We ran DD-PBE0 on HSE06 geometries on the V_{O}-V_{O} complex in corundum (Al2O3) (charge +1, spin 1/2, about Ci symmetry, nucleus: Al with 5 O at 1.80 to 1.97 Å, 2.92 Å from the atom with the most spin, mean of 2 alike) (remark: the isotropic part lacks core polarization) and found that its ²⁷Al isotropic hyperfine coupling constant is 26.3 MHz and its ²⁷Al anisotropic hyperfine constant b (A∥ = a + 2b) is 4.82 MHz.